Relaxed structures from a DFT study of these cases:
- C on O's site with added H near the interface of amorphous SiO2 on amorphous InGaZnO4
- C on O's site near the interface of amorphous SiO2 on amorphous InGaZnO4

They can include metastable forms and reference structures, such as a clean host or a free molecule. Learned potentials proposed many of the starting structures, and made any amorphous part.

A periodic cell (CGa20HIn20O149Si35Zn20, charge +2, net moment 1 μB), relaxed in r2SCAN:
246
Lattice="11 0 0 0 11 0 0 0 26.3236" pbc="T T T"
O 6.881 4.545 0.012
Si 9.33 10.086 0.138
O 4.735 10.272 0.121
O 7.635 9.957 0.206
O 6.721 1.888 0.411
O 9.77 0.543 0.549
O 1.549 7.465 0.517
Zn 8.842 2.146 0.568
O 4.648 3.744 0.588
Zn 0.441 5.784 0.568
Ga 6.288 0.149 0.73
O 2.156 2.488 0.731
O 2.086 10.395 0.815
In 5.391 5.799 0.912
O 9.532 6.013 0.995
O 6.589 7.499 1.18
O 10.007 9.017 1.194
In 8.591 7.574 1.849
Zn 3.026 3.851 1.95
Ga 0.933 8.717 1.877
In 1.909 0.984 2.184
O 9.082 3.206 2.177
O 1.083 4.713 2.187
O 6.071 10.791 2.508
Zn 4.617 9.364 2.633
O 4.303 5.405 2.69
Ga 10.719 3.59 2.849
O 2.728 8.439 2.835
O 0.029 7.45 3.093
O 0.757 10.242 3.134
O 6.036 2.834 3.187
O 3.521 10.916 3.335
O 0.516 2.026 3.388
Zn 7.88 2.421 3.408
O 3.188 2.533 3.458
O 8.178 8.498 3.684
Ga 5.548 4.498 3.774
Zn 0.871 5.872 3.843
Zn 3.679 6.988 3.756
Zn 7.427 10.25 3.835
O 7.01 5.618 3.927
In 5.05 1.193 3.995
O 8.569 0.796 4.224
O 5.149 8.237 4.236
Ga 2.264 9.812 4.151
O 10.386 4.492 4.508
In 10.652 0.558 4.597
Zn 6.844 7.399 4.838
In 9.987 8.081 4.767
O 2.418 6.129 4.994
Ga 2.567 2.155 5.159
In 8.406 4.892 5.319
O 6.222 10.902 5.301
O 1.76 0.515 5.426
O 4.766 4.56 5.449
O 7.287 3.116 5.635
O 2.694 8.98 5.713
O 10.593 9.775 5.687
O 4.274 1.845 5.942
O 8.645 6.904 5.897
Zn 5.056 9.34 5.927
O 0.218 7.023 6.198
In 7.87 1.154 6.347
O 1.843 3.489 6.3
Zn 10.829 3.509 6.26
Ga 3.144 4.91 6.275
O 10.073 1.7 6.357
Ga 1.954 7.493 6.539
Ga 5.641 3.451 6.707
O 6.193 7.929 6.865
O 9.424 4.63 7.241
In 2.092 10.427 7.265
O 3.221 6.385 7.447
Ga 10.003 6.447 7.476
Zn 10.04 10.097 7.453
O 8.177 10.289 7.462
O 4.322 10.087 7.618
Ga 4.548 0.914 7.7
O 6.155 1.8 7.661
O 6.508 4.904 7.692
O 3.963 3.853 7.867
Zn 5.258 6.539 7.903
Ga 7.463 8.67 7.962
O 1.709 8.544 8.213
O 2.792 1.202 8.274
Zn 10.36 1.631 8.4
Ga 2.358 2.974 8.411
O 0.388 10.941 8.426
O 8.483 2.18 8.513
Ga 7.965 4.018 8.549
O 8.78 7.441 8.576
O 0.541 3.165 8.804
O 0.416 6.049 8.754
In 2.341 6.912 9.449
Ga 6.824 1.517 9.493
O 4.614 7.501 9.563
O 5.098 0.661 9.739
Ga 10.81 4.601 9.735
O 6.955 9.02 9.732
Zn 4.791 4.031 9.759
In 4.828 9.55 9.841
O 6.612 3.377 9.912
O 8.952 4.96 9.882
Zn 0.951 9.681 10.003
O 3.096 3.048 10.219
Ga 8.347 6.688 10.257
O 3.623 5.52 10.592
O 2.872 10.125 10.751
O 10.35 10.552 10.758
In 3.143 1.14 10.928
O 7.723 0.867 10.975
In 8.425 9.845 10.998
O 1.446 8.038 11.067
O 0.626 5.066 11.323
O 6.709 6.054 11.281
O 9.781 2.784 11.437
Ga 4.838 6.733 11.426
O 9.182 7.64 11.532
Zn 2.456 4.26 11.585
Ga 10.523 1.103 11.769
In 7.718 2.922 11.821
O 1.262 1.691 11.934
O 4.791 8.555 12.035
O 5.668 2.545 12.288
C 7.221 5.241 12.312
In 0.2 6.998 12.373
H 8.195 5.625 12.628
Zn 10.851 3.927 12.723
In 2.714 9.051 12.766
O 7.584 9.559 12.87
O 3.591 1.08 13.002
O 4.453 5.848 13.129
O 9.87 0.168 13.314
Si 5.074 1.586 13.484
O 2.315 4.326 13.481
O 2.123 7.042 13.479
O 10.19 5.61 13.615
Zn 8.534 8.002 13.564
Ga 5.764 9.271 13.557
O 5.92 0.204 13.663
Zn 7.866 0.37 13.685
O 10.437 8.52 13.672
O 1.333 10.379 13.754
O 8.189 2.285 13.941
In 5.798 4.309 13.922
In 1.8 1.702 14.013
Si 3.002 5.742 13.954
Si 10.782 10.036 14.109
O 10.854 2.687 14.166
O 6.625 7.799 14.374
O 4.053 9.287 14.501
O 5.01 2.589 14.725
Si 9.432 2.656 14.962
Si 9.769 5.573 15.192
O 8.656 6.767 15.384
O 9.091 4.147 15.496
O 6.402 5.341 15.526
O 3.387 5.726 15.52
Si 6.992 6.799 15.618
O 10.315 10.183 15.655
O 2.099 2.029 15.942
O 0.052 5.779 16.123
Si 4.019 9.726 16.096
O 9.591 1.653 16.206
O 5.343 10.624 16.28
O 2.702 10.548 16.509
O 7.843 10.807 16.467
Si 9.433 0.105 16.652
O 4.37 3.784 17.042
Si 3.561 5.16 17.042
O 6.622 7.463 17.033
O 4.181 8.471 17.078
Si 2.442 1.042 17.15
Si 6.466 0.229 17.256
O 6.273 1.831 17.367
O 2.064 4.979 17.648
Si 0.558 5.566 17.645
Si 4.935 2.577 17.935
Si 5.234 7.54 17.883
O 3.76 1.464 18.007
O 4.444 6.142 17.987
O 1.226 1 18.206
O 9.89 10.832 18.161
O 0.551 7.045 18.302
O 10.547 4.596 18.464
O 6.422 10.593 18.742
Si 10.885 0.767 19.049
O 10.031 2.123 19.283
O 5.713 8.128 19.319
O 5.342 3.144 19.402
O 2.587 8.136 19.63
Si 10.315 3.633 19.75
Si 1.135 7.422 19.749
Si 5.842 9.647 19.916
O 3.118 4.066 20.417
O 4.319 10.002 20.355
O 0.252 0.076 20.45
O 0.141 8.443 20.511
O 0.646 3.553 20.649
O 1.314 6.069 20.604
Si 4.697 3.898 20.662
O 9.107 4.184 20.706
O 5.265 5.406 20.873
Si 3.311 8.863 20.894
Si 1.764 4.604 21.087
Si 0.584 9.775 21.335
O 6.71 9.791 21.265
O 2.153 9.624 21.728
O 4.042 7.698 21.777
O 4.952 3.049 22.016
Si 5.005 6.437 22.09
Si 8.818 3.994 22.285
O 7.532 3.061 22.533
O 6.47 6.984 22.468
O 1.917 4.689 22.69
O 10.795 9.88 22.72
Si 6.721 10.388 22.791
O 6.05 0.859 22.858
O 8.896 8.062 22.895
Si 6.096 2.456 22.983
O 10.158 3.433 22.997
O 8.536 5.422 23.08
O 8.294 10.621 23.148
O 4.364 5.574 23.339
Si 7.848 6.904 23.259
Si 9.422 9.512 23.435
Si 2.918 5.043 23.89
O 6.032 9.41 23.862
O 5.77 2.899 24.519
Si 10.571 3.42 24.566
O 2.34 6.32 24.727
O 0.735 2.33 24.823
O 2.97 3.683 24.797
O 7.569 6.943 24.873
O 9.725 9.475 25.019
O 2.994 0.902 25.147
O 2.833 9.067 25.074
O 10.899 4.905 25.184
O 9.128 3.146 25.308
Si 2.246 2.352 25.426
In 8.704 5.251 25.61
In 6.159 8.455 25.631
Si 2.742 7.552 25.695
Si 3.145 10.449 25.901
Si 5.948 3.209 26.09
O 4.296 7.263 26.178

A periodic cell (CGa20HIn20O149Si35Zn20, charge +1, net moment 2 μB), relaxed in r2SCAN:
246
Lattice="11 0 0 0 11 0 0 0 26.3236" pbc="T T T"
Si 9.331 10.09 0.119
O 4.767 10.294 0.067
O 7.639 9.976 0.198
O 6.736 1.898 0.394
O 9.783 0.559 0.459
O 1.569 7.481 0.517
Zn 8.854 2.157 0.59
O 4.661 3.752 0.57
Zn 0.466 5.793 0.583
Ga 6.292 0.165 0.735
O 2.179 2.507 0.736
O 2.117 10.427 0.818
In 5.422 5.801 0.921
O 9.56 6.03 0.995
O 6.652 7.478 1.157
O 10.02 9.044 1.182
In 8.643 7.58 1.893
Ga 0.939 8.732 1.893
Zn 3.024 3.883 1.973
In 1.913 1.006 2.201
O 9.074 3.236 2.175
O 1.087 4.738 2.19
O 6.064 10.798 2.502
O 4.327 5.411 2.68
Zn 4.633 9.386 2.701
O 2.741 8.463 2.832
Ga 10.718 3.615 2.855
O 10.991 7.485 3.084
O 0.753 10.253 3.146
O 6.027 2.845 3.179
O 3.522 10.941 3.345
O 0.485 2.029 3.351
Zn 7.882 2.477 3.443
O 3.171 2.554 3.457
Zn 3.693 6.998 3.745
O 8.178 8.552 3.674
Ga 5.574 4.516 3.787
O 7.036 5.633 3.905
Zn 0.834 5.915 3.885
Zn 7.423 10.293 3.858
In 5.048 1.215 4.02
O 8.571 0.835 4.228
Ga 2.264 9.835 4.152
O 5.159 8.233 4.27
O 10.395 4.529 4.495
In 10.654 0.613 4.66
In 9.979 8.176 4.782
O 2.441 6.139 4.935
Zn 6.856 7.409 4.867
Ga 2.566 2.217 5.171
In 8.434 4.935 5.345
O 6.196 10.907 5.295
O 1.755 0.575 5.422
O 4.795 4.592 5.459
O 7.301 3.165 5.608
O 2.663 9.015 5.713
O 8.611 6.951 5.848
O 10.558 9.847 5.765
O 4.262 1.889 5.939
Zn 5.058 9.323 5.974
O 0.211 7.002 6.099
In 7.913 1.226 6.346
O 10.098 1.866 6.315
O 1.888 3.56 6.307
Zn 10.881 3.653 6.314
Ga 3.182 4.993 6.28
Ga 1.912 7.525 6.511
Ga 5.665 3.52 6.742
O 6.237 7.954 6.954
O 9.46 4.763 7.271
In 2.021 10.49 7.258
O 3.057 6.402 7.441
Ga 10.014 6.616 7.492
O 8.172 10.529 7.527
O 6.155 1.853 7.64
Zn 10.043 9.83 7.637
O 4.261 10.161 7.571
Ga 4.529 0.983 7.672
O 6.585 4.898 7.73
O 4.022 3.911 7.908
Ga 7.537 8.836 7.904
O 1.587 8.618 8.175
O 2.766 1.268 8.281
Zn 10.367 1.656 8.32
Zn 5.662 6.615 8.345
O 9.232 8.115 8.282
Ga 2.395 3.064 8.417
O 8.501 2.223 8.507
O 0.335 10.997 8.457
Ga 7.996 4.028 8.6
O 0.56 3.236 8.755
O 0.4 6.155 8.761
Ga 6.858 1.472 9.43
In 2.316 6.967 9.395
O 4.375 7.633 9.49
O 6.852 9.082 9.618
O 5.06 0.715 9.695
Ga 10.819 4.681 9.651
In 4.777 9.617 9.727
Zn 4.848 4.119 9.817
O 8.983 4.966 9.864
Zn 0.885 9.618 9.94
O 6.628 3.29 10.028
O 3.112 3.08 10.247
O 6.31 6.129 10.43
O 3.514 5.578 10.607
O 2.821 10.093 10.682
In 3.045 1.119 10.785
O 10.26 10.318 10.801
O 7.63 0.7 10.942
In 8.332 9.604 10.95
Ga 7.993 5.921 11.12
O 1.389 8.013 11.082
O 0.568 4.967 11.324
Ga 4.807 6.752 11.322
O 9.685 2.553 11.447
Zn 2.425 4.282 11.59
O 9.006 7.375 11.633
Ga 10.463 0.897 11.74
O 1.196 1.523 11.879
In 7.645 2.621 11.909
O 4.767 8.525 12.025
In 0.15 6.914 12.323
O 5.66 2.642 12.649
Zn 10.678 3.79 12.611
C 7.779 4.785 12.711
In 2.7 9.02 12.668
O 3.57 0.958 12.864
O 7.585 9.437 12.902
O 4.548 5.844 13.145
O 9.89 0.043 13.369
Si 4.984 1.408 13.541
O 2.515 4.289 13.503
O 2.133 7.023 13.458
Ga 5.751 9.146 13.531
O 5.921 0.096 13.613
O 10.303 5.489 13.641
Zn 8.531 7.867 13.578
O 10.44 8.397 13.691
Zn 7.891 0.181 13.796
H 7.759 4.709 13.792
O 1.344 10.264 13.79
In 1.765 1.527 13.946
Si 3.061 5.782 13.905
O 8.209 2.08 14.065
O 10.875 2.604 14.108
Si 10.793 9.902 14.138
In 5.219 4.069 14.316
O 6.595 7.678 14.4
O 4.058 9.234 14.491
O 4.677 2.188 14.907
Si 9.503 2.525 14.977
Si 9.819 5.456 15.185
O 8.649 6.607 15.348
O 6.461 5.142 15.435
O 9.18 4.019 15.53
O 3.474 5.703 15.501
Si 6.986 6.628 15.578
O 10.334 10.034 15.697
O 1.96 1.881 15.9
O 0.06 5.751 16.147
Si 4.062 9.659 16.076
O 9.745 1.548 16.236
O 5.389 10.557 16.273
O 7.886 10.792 16.449
O 2.751 10.464 16.538
Si 9.492 0.014 16.669
O 4.418 3.789 16.959
Si 3.563 5.154 17.045
O 6.645 7.234 17.03
O 4.257 8.393 17.044
Si 2.422 0.963 17.117
Si 6.498 0.2 17.232
O 6.276 1.803 17.334
O 2.074 4.932 17.626
Si 0.564 5.527 17.656
O 3.733 1.479 17.939
Si 4.932 2.553 17.88
Si 5.279 7.463 17.877
O 4.423 6.102 18.034
O 1.258 0.887 18.235
O 9.902 10.75 18.196
O 0.572 7.007 18.308
O 10.572 4.552 18.482
O 6.467 10.581 18.725
Si 10.902 0.7 19.065
O 10.069 2.072 19.275
O 5.319 3.139 19.342
O 5.786 8.099 19.281
O 2.608 8.105 19.611
Si 10.338 3.579 19.76
Si 1.16 7.389 19.75
Si 5.884 9.619 19.886
O 4.352 9.963 20.298
O 3.126 4.025 20.429
O 0.249 0.041 20.487
O 0.175 8.409 20.521
Si 4.711 3.866 20.64
O 1.341 6.031 20.593
O 0.665 3.513 20.666
O 9.121 4.123 20.701
O 5.278 5.374 20.847
Si 3.344 8.837 20.864
Si 1.778 4.571 21.102
O 6.735 9.771 21.241
Si 0.618 9.738 21.353
O 4.076 7.674 21.741
O 2.198 9.607 21.704
O 4.999 3.002 21.973
Si 5.029 6.408 22.068
Si 8.84 3.969 22.29
O 6.496 6.952 22.428
O 7.561 3.03 22.541
O 1.926 4.689 22.698
O 10.853 9.816 22.751
Si 6.768 10.363 22.772
O 6.084 0.828 22.855
O 8.915 8.04 22.855
Si 6.121 2.427 22.98
O 10.182 3.424 23.005
O 8.557 5.409 23.043
O 8.35 10.607 23.084
Si 7.867 6.885 23.236
O 4.379 5.553 23.312
Si 9.447 9.478 23.422
O 6.108 9.366 23.837
Si 2.933 5.051 23.895
O 5.77 2.884 24.501
Si 10.59 3.434 24.579
O 2.377 6.344 24.715
O 0.756 2.345 24.829
O 2.987 3.695 24.797
O 7.59 6.93 24.844
O 9.696 9.431 25.008
O 3.009 0.92 25.136
O 2.849 9.083 25.076
O 10.923 4.925 25.177
O 9.15 3.165 25.321
Si 2.265 2.366 25.438
In 8.723 5.265 25.63
In 6.197 8.461 25.643
Si 2.768 7.57 25.704
Si 3.167 10.47 25.901
Si 5.956 3.212 26.075
O 4.322 7.275 26.181
O 6.889 4.55 26.297

A periodic cell (CGa20HIn20O149Si35Zn20, charge +4, net moment 1 μB), relaxed in r2SCAN:
246
Lattice="11 0 0 0 11 0 0 0 26.3236" pbc="T T T"
Si 9.421 10.091 0.096
O 4.732 10.26 0.247
Zn 8.844 2.064 0.322
O 7.766 10.089 0.286
O 6.8 1.885 0.426
Zn 0.608 5.754 0.409
O 10.028 0.558 0.482
O 1.724 7.406 0.547
O 2.038 2.417 0.662
O 4.709 3.655 0.68
O 1.992 10.302 0.731
Ga 6.3 0.147 0.766
O 9.711 5.977 0.92
In 5.586 5.78 1.102
O 6.831 7.465 1.137
O 10.193 9.048 1.073
In 0.902 0.866 1.57
O 9.199 3.253 1.818
In 8.856 7.575 1.784
Ga 1.036 8.696 1.844
Zn 2.977 3.731 1.899
O 1.164 4.771 2.104
O 6.104 10.903 2.555
Ga 10.741 3.708 2.673
O 4.219 5.539 2.656
Zn 4.556 9.593 2.654
O 2.722 8.639 2.837
Zn 7.912 2.602 2.977
O 10.978 7.54 3.057
O 0.61 10.34 3.103
O 0.507 2.115 3.212
O 3.544 0.15 3.394
O 8.231 8.702 3.416
O 6.2 2.901 3.584
O 6.824 5.55 3.59
O 3.513 3.099 3.695
Zn 3.648 7.132 3.687
Ga 5.216 4.453 3.832
Zn 0.864 5.966 3.751
Zn 7.598 10.453 3.765
O 8.569 1.137 4.082
In 5.11 1.249 4.08
Ga 2.205 10.126 4.054
O 5.13 8.376 4.244
O 10.322 4.574 4.306
Zn 6.825 7.457 4.263
In 10.618 0.785 4.634
In 9.886 8.261 4.739
O 2.388 6.265 4.936
In 8.336 5.051 5.019
Ga 2.616 2.343 5.112
O 6.401 0.006 5.342
O 1.669 0.78 5.405
O 8.334 7.039 5.504
O 4.85 4.837 5.631
O 2.319 9.216 5.621
O 9.916 10.094 5.647
Zn 5.301 9.409 5.943
O 4.291 1.989 6.012
Zn 10.814 3.724 6.106
O 0.151 7.156 6.067
In 7.854 1.373 6.205
O 7.396 3.561 6.228
O 1.798 3.643 6.266
Ga 3.1 5.086 6.261
O 9.951 1.966 6.367
Ga 1.9 7.639 6.413
Ga 5.55 3.599 6.886
O 9.499 4.934 7.021
O 6.195 8.202 7.235
In 2.009 10.605 7.229
O 3.207 6.614 7.372
O 4.206 10.199 7.422
Ga 10.162 6.631 7.532
Zn 9.959 9.979 7.551
Ga 4.583 0.996 7.681
O 6.18 1.931 7.719
O 3.793 4.042 7.878
Zn 5.265 6.657 7.869
Ga 8.093 4.192 8.136
O 9.34 8.186 8.092
O 7.945 10.696 8.059
O 1.591 8.673 8.165
Ga 7.601 8.809 8.181
O 2.813 1.32 8.334
O 6.244 4.857 8.301
O 0.269 0.088 8.351
Zn 10.273 1.759 8.381
Ga 2.28 3.085 8.406
O 0.541 6.11 8.722
O 8.462 2.476 8.835
O 0.501 3.243 8.881
Ga 7.168 1.041 9.222
In 2.293 7.084 9.391
O 9.016 5.359 9.485
O 5.246 0.545 9.588
O 4.548 7.528 9.566
In 4.669 9.561 9.557
Zn 4.59 4.445 9.666
Ga 10.8 4.746 9.706
Zn 0.88 9.679 9.87
O 7.394 8.381 10.013
O 3.172 3.135 10.263
O 2.775 10.145 10.392
Ga 8.211 6.724 10.538
In 3.119 1.143 10.688
O 3.251 5.704 10.709
O 10.437 10.473 10.87
O 7.601 0.564 10.986
O 5.778 5.263 11.2
O 1.517 8.105 11.196
In 8.575 9.677 11.311
O 0.519 4.935 11.405
C 7.058 5.344 11.4
Ga 4.59 6.826 11.382
O 9.692 2.444 11.629
Zn 2.348 4.193 11.666
O 9.359 7.546 11.696
O 7.693 4.411 11.922
Ga 10.698 0.941 11.955
O 4.806 8.591 12.008
O 1.436 1.627 12.113
In 7.693 2.268 12.218
In 0.304 6.92 12.433
O 3.888 0.311 12.456
In 2.786 9.317 12.592
Zn 10.516 3.818 12.69
O 5.664 2.423 12.852
O 7.673 9.253 13.21
O 4.462 6.193 13.257
Si 4.929 1.058 13.423
O 9.914 10.94 13.437
O 2.875 4.242 13.586
O 10.155 5.491 13.642
Ga 5.771 9.087 13.594
O 1.993 6.908 13.673
Zn 8.747 7.731 13.687
H 5.214 6.697 13.8
O 6.048 10.985 13.839
O 10.592 8.363 13.887
O 1.407 10.354 13.886
Si 3.051 5.817 14.065
In 1.821 1.565 14.224
O 10.886 2.612 14.218
O 8.248 1.933 14.252
Si 10.886 9.889 14.27
Zn 7.975 10.972 14.295
O 6.23 7.399 14.384
O 4.052 9.21 14.516
O 4.018 1.735 14.609
In 4.87 3.648 14.585
O 6.399 4.85 15.022
Si 9.529 2.491 15.12
Si 9.725 5.407 15.197
O 8.475 6.511 15.268
Si 6.819 6.322 15.465
O 9.123 3.98 15.606
O 3.548 5.676 15.612
O 10.428 10.07 15.822
O 10.956 5.776 16.144
Si 4.064 9.533 16.128
O 1.77 1.788 16.209
O 9.776 1.549 16.399
O 5.445 10.347 16.381
O 7.939 10.764 16.448
O 2.797 10.381 16.627
Si 9.554 0.005 16.804
O 4.375 3.655 16.885
O 6.494 6.779 16.966
O 4.238 8.191 16.999
Si 3.508 5.058 17.133
Si 6.523 0.108 17.273
Si 2.384 0.813 17.312
O 6.2 1.709 17.256
O 1.99 4.812 17.566
Si 0.502 5.489 17.638
Si 4.91 2.457 17.93
Si 5.244 7.281 17.88
O 3.717 1.403 18.056
O 4.337 5.955 18.176
O 0.601 6.948 18.309
O 9.86 10.689 18.332
O 10.508 4.511 18.436
O 1.307 0.59 18.483
O 6.595 10.56 18.779
Si 10.884 0.611 19.225
O 5.884 8.036 19.163
O 10.119 2.027 19.28
O 5.337 3.144 19.314
O 2.649 8.047 19.573
Si 10.347 3.549 19.733
Si 1.192 7.359 19.745
Si 5.951 9.528 19.863
O 4.406 9.884 20.187
O 3.175 4.051 20.433
O 0.225 8.415 20.486
O 0.703 3.525 20.596
O 9.105 4.08 20.641
O 1.366 6.033 20.638
O 0.126 0.028 20.693
Si 4.755 3.854 20.654
Si 3.392 8.794 20.811
O 5.382 5.336 20.858
Si 1.804 4.56 21.104
O 6.723 9.639 21.265
Si 0.671 9.687 21.399
O 2.272 9.603 21.647
O 4.138 7.641 21.694
O 5.024 2.952 21.965
Si 5.079 6.376 22.066
Si 8.853 3.929 22.23
O 7.578 3.002 22.535
O 6.514 6.941 22.501
O 1.946 4.617 22.711
O 6.148 0.783 22.82
O 8.956 7.997 22.833
O 10.989 9.643 22.842
Si 6.849 10.326 22.752
O 10.237 3.384 22.867
O 8.454 10.578 22.93
Si 6.152 2.381 22.975
O 8.601 5.363 22.994
Si 7.93 6.831 23.227
O 4.402 5.5 23.278
Si 9.5 9.434 23.367
Si 2.981 4.98 23.886
O 6.259 9.41 23.935
Si 10.648 3.374 24.43
O 5.797 2.808 24.519
O 0.795 2.256 24.691
O 3.052 3.613 24.79
O 2.459 6.248 24.769
O 7.712 6.867 24.846
O 9.659 9.486 24.966
O 9.178 3.094 25.128
O 10.976 4.83 25.095
O 2.993 8.992 25.092
O 3.033 0.835 25.152
Si 2.28 2.293 25.365
In 8.781 5.17 25.617
In 6.306 8.351 25.635
Si 2.921 7.479 25.728
Si 3.18 10.392 25.924
Si 5.962 3.187 26.085
O 4.476 7.18 26.19
O 6.91 4.514 26.296

A periodic cell (CGa20HIn20O149Si35Zn20, charge +4, net moment 1 μB), relaxed in r2SCAN:
246
Lattice="11 0 0 0 11 0 0 0 26.3236" pbc="T T T"
Si 9.294 10.066 0.12
O 4.699 10.253 0.13
O 7.606 9.947 0.214
O 6.728 1.897 0.336
O 9.761 0.53 0.456
Zn 8.866 2.141 0.515
O 4.647 3.737 0.521
Zn 0.474 5.806 0.51
O 1.544 7.489 0.46
Ga 6.264 0.172 0.64
O 2.169 2.485 0.723
In 5.383 5.784 0.844
O 2.04 10.384 0.799
O 9.57 6.05 0.977
O 6.558 7.495 1.155
O 9.987 9.036 1.204
In 8.552 7.555 1.829
Ga 0.892 8.769 1.783
Zn 3.058 3.873 1.909
O 9.152 3.318 2.039
O 1.164 4.78 2.128
In 1.916 0.998 2.179
O 6.065 10.873 2.433
Zn 4.666 9.411 2.506
Ga 10.793 3.644 2.744
O 4.338 5.435 2.657
O 2.832 8.444 2.706
O 6.088 2.947 3.131
O 0.107 7.551 3.113
O 0.765 10.271 3.152
O 0.535 2.078 3.31
Zn 7.942 2.579 3.289
O 3.541 10.948 3.341
O 3.239 2.581 3.437
O 8.187 8.604 3.591
Zn 7.588 10.415 3.586
Ga 5.633 4.611 3.742
Zn 3.739 7.019 3.695
O 7.097 5.742 3.763
Zn 0.939 5.946 3.792
In 5.064 1.308 3.877
O 8.69 0.954 4.039
Ga 2.324 9.726 3.992
O 5.182 8.307 4.203
O 10.499 4.557 4.411
In 10.727 0.673 4.635
In 9.987 8.263 4.716
Zn 6.897 7.496 4.778
O 2.484 6.224 4.986
O 6.398 0.088 5.108
In 8.556 5.027 5.119
Ga 2.644 2.308 5.171
O 1.702 0.775 5.511
O 7.46 3.272 5.513
O 4.931 4.695 5.465
O 2.323 9.108 5.651
Zn 5.3 9.608 5.656
O 8.597 6.995 5.803
O 10.071 10.016 5.751
O 4.372 1.978 5.915
In 7.979 1.196 6.121
O 0.151 7.078 6.096
Zn 10.968 3.658 6.204
O 1.954 3.67 6.276
Ga 3.311 5.101 6.308
O 10.037 1.917 6.351
Ga 1.851 7.558 6.441
Ga 5.829 3.465 6.597
O 6.297 8.289 6.905
O 9.53 4.812 7.14
O 4.224 10.174 7.198
In 2.049 10.592 7.228
O 3.227 6.705 7.415
O 6.369 1.846 7.473
Ga 9.965 6.684 7.455
Ga 4.699 0.945 7.603
Zn 10.019 9.885 7.663
Zn 4.598 8.138 7.765
O 3.944 4.116 7.872
O 6.605 4.596 7.927
O 8.066 10.73 7.894
Ga 7.491 8.897 8.141
O 1.528 8.698 8.161
O 2.926 1.296 8.315
Zn 10.405 1.711 8.326
Ga 8.28 4.033 8.318
O 9.205 8.172 8.307
Ga 2.463 3.108 8.414
O 0.333 0.045 8.469
O 0.593 3.274 8.713
O 0.403 6.195 8.751
O 8.602 2.315 8.86
Ga 7.269 0.982 9.159
Zn 5.106 5 9.179
O 5.407 0.626 9.356
In 2.215 7.117 9.415
O 4.181 8.157 9.635
Ga 10.93 4.701 9.679
O 9.054 4.98 9.781
O 6.904 9.08 9.896
Zn 0.855 9.633 9.912
O 2.963 3.1 10.257
O 6.268 6.378 10.268
In 4.954 9.963 10.424
O 3.553 5.79 10.481
In 2.817 1.174 10.739
O 6.083 3.734 10.681
O 2.615 10.143 10.759
Ga 7.942 5.994 10.858
O 7.608 0.561 11.009
O 10.323 10.241 10.952
Ga 4.794 7.046 11.111
O 1.3 7.969 11.183
In 8.409 9.535 11.235
C 7.025 4.061 11.324
O 0.666 4.886 11.394
Zn 2.649 4.416 11.54
O 9.843 2.337 11.666
O 8.939 7.224 11.751
O 4.411 0.501 11.979
Ga 10.637 0.715 12.002
O 4.784 8.649 12.146
O 1.358 1.366 12.284
In 7.857 2.199 12.271
In 0.13 6.77 12.41
Zn 10.874 3.615 12.691
In 2.593 8.992 12.684
O 4.594 6.202 13.077
O 5.879 2.467 13.164
O 7.614 9.285 13.201
Si 5.021 1.089 13.33
O 2.969 4.321 13.487
O 2.093 6.954 13.53
O 10.163 5.278 13.617
H 5.334 6.638 13.626
O 9.928 10.851 13.558
Zn 8.532 7.665 13.698
Ga 5.725 9.095 13.748
O 10.447 8.214 13.827
Si 3.193 5.877 13.952
O 1.357 10.101 14.042
O 5.989 10.967 13.964
O 3.856 1.643 14.343
O 8.349 1.847 14.291
O 10.982 2.559 14.323
Si 10.798 9.699 14.339
Zn 7.952 10.932 14.322
In 1.74 1.304 14.364
O 6.312 7.4 14.409
In 4.8 3.567 14.638
O 3.98 9.178 14.585
O 6.316 4.831 15.062
Si 9.607 2.399 15.178
Si 9.723 5.291 15.181
O 8.464 6.377 15.25
O 3.582 5.717 15.536
Si 6.809 6.272 15.502
O 9.16 3.872 15.677
O 10.301 9.828 15.886
O 10.933 5.751 16.116
Si 4.009 9.503 16.2
O 1.832 1.769 16.301
O 9.873 1.389 16.402
O 5.4 10.302 16.428
O 7.897 10.745 16.483
O 2.763 10.354 16.739
O 4.296 3.616 16.827
Si 9.521 10.879 16.844
O 6.514 6.797 16.986
O 4.202 8.147 17.037
Si 3.497 5.08 17.062
O 6.137 1.699 17.215
Si 6.477 0.1 17.29
Si 2.371 0.792 17.437
O 1.982 4.861 17.496
Si 0.478 5.496 17.619
Si 4.876 2.463 17.928
Si 5.247 7.26 17.9
O 4.362 5.904 18.133
O 3.708 1.396 18.157
O 0.555 6.963 18.277
O 10.526 4.487 18.436
O 9.832 10.626 18.379
O 1.268 0.578 18.577
O 6.547 10.582 18.802
O 5.867 8.034 19.175
Si 10.816 0.591 19.277
O 10.049 2.012 19.286
O 5.344 3.222 19.251
O 2.604 8.038 19.578
Si 10.328 3.533 19.742
Si 1.145 7.346 19.729
Si 5.922 9.528 19.881
O 4.374 9.869 20.202
O 3.142 4.01 20.372
O 1.314 5.973 20.547
O 0.183 8.382 20.503
O 0.688 3.451 20.594
Si 4.726 3.876 20.61
O 0.018 0 20.746
O 9.132 4.112 20.68
O 5.29 5.375 20.838
Si 3.334 8.797 20.821
Si 1.778 4.522 21.059
O 6.734 9.651 21.251
Si 0.6 9.658 21.432
O 2.209 9.618 21.634
O 4.065 7.651 21.718
O 5.031 2.952 21.888
Si 5.011 6.386 22.076
Si 8.848 3.942 22.269
O 7.581 2.986 22.498
O 6.461 6.935 22.474
O 1.919 4.63 22.654
O 6.136 0.791 22.785
Si 6.816 10.324 22.75
Si 6.142 2.389 22.924
O 8.9 7.97 22.852
O 10.942 9.588 22.882
O 10.209 3.413 22.959
O 8.528 5.358 23.045
O 8.411 10.537 23.027
Si 7.849 6.832 23.249
O 4.348 5.511 23.292
Si 9.46 9.382 23.442
Si 2.898 5.016 23.865
O 6.124 9.397 23.858
O 5.754 2.857 24.438
Si 10.582 3.402 24.539
O 2.328 6.32 24.664
O 0.731 2.304 24.822
O 2.954 3.671 24.782
O 7.584 6.895 24.861
O 2.822 9.072 25.032
O 9.63 9.355 25.037
O 2.989 0.89 25.141
O 9.122 3.138 25.244
O 10.911 4.885 25.166
Si 2.241 2.339 25.421
In 8.73 5.226 25.626
Si 2.738 7.551 25.638
In 6.18 8.421 25.604
Si 3.115 10.435 25.886
Si 5.943 3.204 26.008
O 4.294 7.247 26.1
O 6.87 4.541 26.251
